Calculated properties

a-SiO2 surface, OH coverage 4.1 nm⁻², reaction O-H* + O-Si(nPr)(OMe)2* → (O)2Si(nPr)(OMe)* + MeOH (later ligand exchange; following O-H* + Si(nPr)(OMe)3 → O-Si(nPr)(OMe)2* + MeOH; the grafted Si is bonded to one O of the surface), in-plane supercell area 1.45 nm² | transition-state theory on ωB97M-V//r2SCAN+rVV10 with a CCSD(T) cluster correction (remark: r2SCAN+rVV10 missed its lab check on barriers; one patch of a glass that a learned potential made) | log10 of the rate constant of crossing the barrier in s⁻¹ (100 °C): -6.3 | log10 of the rate constant of crossing the barrier in s⁻¹ (200 °C): -2.6 | log10 of the rate constant of crossing the barrier in s⁻¹ (300 °C): -0.2 | log10 of the rate constant of crossing the barrier in s⁻¹ (400 °C): 1.4
otherwise unpassivated InP(110) surface, reaction SH* → S* + H* (decomposition of an adsorbed fragment; the group's H moves to a surface P atom that is three or more bonds from its site, and its S atom bonds to a surface In atom that is two bonds from its site) at two bonded surface atoms (In-SH and P-H), in-plane supercell area 1.47 nm² | transition-state theory on ωB97M-V//r2SCAN+rVV10 (remark: r2SCAN+rVV10 missed its lab check on barriers) | log10 of the rate constant of crossing the barrier in s⁻¹ (from the start of the path, 400 °C): 5.2 | log10 of the rate constant of crossing the barrier in s⁻¹ (from the start of the path, 550 °C): 6.4 | log10 of the rate constant of crossing the barrier in s⁻¹ (from the start of the path, 700 °C): 7.2
Si(100)-(2×1), with one Br on each dimer atom, etch step (*Si)2SiBr2 → the surface without it + SiBr2(g) (SiBr2 leaving; once the site has reacted with 1 Br2), 1.18 nm² cell | transition-state theory on r2SCAN+rVV10 (remark: this method missed its lab check on barriers; includes the strain of a crowded layer; one ligand starts as a bridge to another atom; other bonds change too) | log10 of the rate constant of crossing the barrier in s⁻¹ (25 °C): -5.3 | log10 of the rate constant of crossing the barrier in s⁻¹ (250 °C): 2.6 | log10 of the rate constant of crossing the barrier in s⁻¹ (600 °C): 6.8
Ge(001)-(2×1) with no spectator adsorbates around the reaction site, reaction CH(CH3)2* → H* + C3H6(g) (β-hydride elimination; the group's β H atom goes to a surface Ge atom that is two bonds from its site) at the two atoms of one dimer (Ge-CH(CH3)2 and Ge-H), in-plane supercell area 2.56 nm² | transition-state theory on HSE06-D3(BJ)//r2SCAN+rVV10 (remark: not checked against measurements; the products lie above the transition state) | log10 of the rate constant of crossing the barrier in s⁻¹ (300 °C): -2.6 | log10 of the rate constant of crossing the barrier in s⁻¹ (400 °C): -0.2 | log10 of the rate constant of crossing the barrier in s⁻¹ (500 °C): 1.6
OH-terminated α-Al2O3(0001) with a bridging-OH coverage of 15.3 per nm², reaction O-H* + Sb(OEt)3 → O-Sb(OEt)2* + EtOH (first ligand exchange), in-plane supercell area 1.37 nm² | transition-state theory on r2SCAN+rVV10 (remark: this method missed its lab check on barriers) | log10 of the rate constant of crossing the barrier in s⁻¹ (from the adsorbed state, 100 °C): 4.4 | log10 of the rate constant of crossing the barrier in s⁻¹ (from the adsorbed state, 200 °C): 6.1 | log10 of the rate constant of crossing the barrier in s⁻¹ (from the adsorbed state, 300 °C): 7.2 | log10 of the rate constant of crossing the barrier in s⁻¹ (from the adsorbed state, 400 °C): 8.0
bare amorphous InGaZnO4, reaction N2H4 → NHNH2* + H* (dissociative adsorption), 1.16 nm² cell | transition-state theory on r2SCAN+rVV10 (remark: this method missed its lab check on barriers; a lower path may exist; one patch of a glass that a learned potential made) | log10 of the rate constant of crossing the barrier in s⁻¹ (from the adsorbed state, 100 °C): 1.0 | log10 of the rate constant of crossing the barrier in s⁻¹ (from the adsorbed state, 200 °C): 3.6 | log10 of the rate constant of crossing the barrier in s⁻¹ (from the adsorbed state, 300 °C): 5.2 | log10 of the rate constant of crossing the barrier in s⁻¹ (from the adsorbed state, 400 °C): 6.4
bare HfO2(-111) in the monoclinic phase, reaction N2H4 → NHNH2* + H* (dissociative adsorption), A_cell = 1.31 nm² | transition-state theory on rev-vdW-DF2//r2SCAN+rVV10 (remark: r2SCAN+rVV10 missed its lab check on barriers; a higher saddle may lie on the way) | log10 of the rate constant of crossing the barrier in s⁻¹ (from the adsorbed state, 100 °C): 2.7 | log10 of the rate constant of crossing the barrier in s⁻¹ (from the adsorbed state, 200 °C): 4.9 | log10 of the rate constant of crossing the barrier in s⁻¹ (from the adsorbed state, 300 °C): 6.3 | log10 of the rate constant of crossing the barrier in s⁻¹ (from the adsorbed state, 400 °C): 7.3
amorphous Si3N4 with F and NH surface densities of 4.3 and 4.3 nm⁻², respectively, etch step (*N)2(*NH)SiF + HF(g) + HF(g) → (*N)(*NH)SiF2 + *NH + HF(g) (HF breaking the Si-N back bond (to *N), with a second HF as the proton's relay), Si center, neighbors before reaction F (1.59 Å), N (1.69 Å), N (1.80 Å) and N (1.84 Å), scission of the 1.80 Å bond, 1.16 nm² cell | transition-state theory on rev-vdW-DF2//r2SCAN+rVV10 (remark: r2SCAN+rVV10 missed its lab check on barriers; its edge-sharing tetrahedra may be unusually reactive; one patch of a glass that a learned potential made; one site of one small amorphous model; the surface is metastable, as it has a lower form) | log10 of the rate constant of crossing the barrier in s⁻¹ (from the adsorbed state, 25 °C): -8.7 | log10 of the rate constant of crossing the barrier in s⁻¹ (from the adsorbed state, 250 °C): -0.1 | log10 of the rate constant of crossing the barrier in s⁻¹ (from the adsorbed state, 600 °C): 4.5
biaxially strained GaAs(110) (+1.5% in plane, otherwise clean), reaction CH3* + H* → CH4(g) (recombinative desorption) at two bonded surface atoms (Ga-CH3 and As-H), in-plane supercell area 1.39 nm² | transition-state theory on RPBE//r2SCAN+rVV10 (remark: r2SCAN+rVV10 missed its lab check on barriers; a higher saddle may lie on the way) | log10 of the rate constant of crossing the barrier in s⁻¹ (400 °C): 2.2 | log10 of the rate constant of crossing the barrier in s⁻¹ (550 °C): 4.2 | log10 of the rate constant of crossing the barrier in s⁻¹ (700 °C): 5.6
bare rutile TiO2(110), reaction H2O → OH* + H* (dissociative adsorption), 1.15 nm² cell | transition-state theory on rev-vdW-DF2//r2SCAN+rVV10 (remark: r2SCAN+rVV10 missed its lab check on barriers; sensitive to the slab's thickness) | log10 of the rate constant of crossing the barrier in s⁻¹ (from the adsorbed state, 100 °C): 11.3 | log10 of the rate constant of crossing the barrier in s⁻¹ (from the adsorbed state, 200 °C): 11.6 | log10 of the rate constant of crossing the barrier in s⁻¹ (from the adsorbed state, 300 °C): 11.7 | log10 of the rate constant of crossing the barrier in s⁻¹ (from the adsorbed state, 400 °C): 11.8
Si0.5Ge0.5(100) fully covered by OH–Si–Ge–H dimers, with the adsorbates on alternating sides of the row, etch step (*Ge)(*GeH)(*Si)Si(OH) + HF(g) → (*Ge)(*Si)SiF(OH) + *GeH2 (HF breaking the Si-Ge dimer bond), reactant geometry at Si: r(Si–O) = 1.66, r(Si–Si) = 2.36, r(Si–Ge) = 2.40 and 2.46 Å, scissile bond 2.46 Å, A_cell = 1.22 nm² | transition-state theory on r2SCAN+rVV10 (remark: this method missed its lab check on barriers; one random arrangement of the alloy) | log10 of the rate constant of crossing the barrier in s⁻¹ (from the adsorbed state, 25 °C): -14.1 | log10 of the rate constant of crossing the barrier in s⁻¹ (from the adsorbed state, 250 °C): -2.5 | log10 of the rate constant of crossing the barrier in s⁻¹ (from the adsorbed state, 600 °C): 3.7
(0001) facet of LaF3, ligand transfer F* + TiCl4 → Cl* + TiFCl3, which hands Cl to a top La atom (originally bonded to 9 F; already with 2 Cl in place of as many F), 1.33 nm² slab cell | transition-state theory on ωB97M-V//r2SCAN+rVV10 (remark: r2SCAN+rVV10 missed its lab check on barriers; a higher saddle may lie on the way; other bonds change too; the products lie above the transition state) | log10 of the rate constant of crossing the barrier in s⁻¹ (from the adsorbed state, 150 °C): 9.9 | log10 of the rate constant of crossing the barrier in s⁻¹ (from the adsorbed state, 250 °C): 10.5 | log10 of the rate constant of crossing the barrier in s⁻¹ (from the adsorbed state, 350 °C): 10.9
Re(0001) clean surface, reaction N2H4 → NH2* + NH2* (dissociative adsorption), in-plane supercell area 1.05 nm² | transition-state theory on r2SCAN+rVV10 (remark: this method missed its lab check on barriers) | log10 of the rate constant of crossing the barrier in s⁻¹ (from the adsorbed state, 100 °C): 8.8 | log10 of the rate constant of crossing the barrier in s⁻¹ (from the adsorbed state, 200 °C): 9.7 | log10 of the rate constant of crossing the barrier in s⁻¹ (from the adsorbed state, 300 °C): 10.3 | log10 of the rate constant of crossing the barrier in s⁻¹ (from the adsorbed state, 400 °C): 10.7